Within r²SCAN+U, Co1 F4 Ra1 in P2_1 is found to have a mean atomic volume of 15.5 Å3/atom.